Computed values

Task: estimate the r²SCAN result for La₄Cu₂O (No. 139).
Answer: bare intraband plasma frequency ħω_p 3.13 eV, smallest principal value of unscreened ħω_p 1.55 eV, energy of the lowest-lying plasmon 8.03 eV, negative of the ratio of the real to the imaginary part of the permittivity at 633 nm 0.18, solar absorptance of an opaque sample 44 % and light transmittance τv of a 10 nm layer 29 %

Task: estimate the r²SCAN+rVV10 result for Sc₅SbTe₄ (No. 87).
Answer: bare intraband plasma frequency ħω_p 4.48 eV, smallest principal value of unscreened ħω_p 4.38 eV, energy of the lowest-lying plasmon 16.93 eV, solar absorptance of an opaque sample 56 %, light transmittance τv of a 10 nm layer 59 % and width of the hyperbolic frequency range 0.00 eV

Q: What does r²SCAN give for Sc3Ir7B2 (Cmmm)?
A: The bare intraband plasma frequency ħω_p is 2.75 eV, the smallest principal value of unscreened ħω_p is 2.16 eV, the energy of the lowest-lying plasmon is 14.56 eV, the solar absorptance of an opaque sample is 46 %, the light transmittance τv of a 10 nm layer is 19 % and the width of the hyperbolic frequency range is 0.00 eV.

Task: estimate the r²SCAN result for Ca₂MgAu₂ (No. 127).
Answer: bare intraband plasma frequency ħω_p 4.99 eV, smallest principal value of unscreened ħω_p 4.74 eV, energy of the lowest-lying plasmon 8.97 eV, negative of the ratio of the real to the imaginary part of the permittivity at 633 nm 1.4, solar absorptance of an opaque sample 27 % and light transmittance τv of a 10 nm layer 42 %

Q: What does r²SCAN give for W₁₃Mo₃ (No. 38)?
A: The bare intraband plasma frequency ħω_p is 7.04 eV, the energy of the lowest-lying plasmon is 10.45 eV, the solar absorptance of an opaque sample is 38 %, the light transmittance τv of a 10 nm layer is 16 %, the width of the hyperbolic frequency range is 0.00 eV and the mean imaginary dielectric constant ε₂ due to interband transitions at wavelengths of 800 to 2500 nm is 21.

Task: estimate the r²SCAN result for YNiGa2 (Cmcm).
Answer: bare intraband plasma frequency ħω_p 4.03 eV, smallest principal value of unscreened ħω_p 3.18 eV, energy of the lowest-lying plasmon 14.33 eV, negative of the ratio of the real to the imaginary part of the permittivity at 633 nm 0.27, solar absorptance of an opaque sample 44 % and light transmittance τv of a 10 nm layer 28 %

Task: estimate the r²SCAN result for SrCaZn₄ (No. 44).
Answer: bare intraband plasma frequency ħω_p 4.11 eV, smallest principal value of unscreened ħω_p 3.73 eV, energy of the lowest-lying plasmon 10.97 eV, negative of the ratio of the real to the imaginary part of the permittivity at 633 nm 0.35, solar absorptance of an opaque sample 34 % and light transmittance τv of a 10 nm layer 25 %

Task: estimate the r²SCAN result for Cu₃Ag₄ (No. 139).
Answer: bare intraband plasma frequency ħω_p 8.72 eV, smallest principal value of unscreened ħω_p 8.44 eV, negative of the ratio of the real to the imaginary part of the permittivity at 633 nm 3.7, solar absorptance of an opaque sample 15 %, light transmittance τv of a 10 nm layer 49 % and width of the hyperbolic frequency range 0.00 eV